Calculated properties

RbAuO (rubidium gold oxide) [I4/mmm] / MACE-MPA-0 (machine-learned potential) / mean atomic volume 25 Å³/atom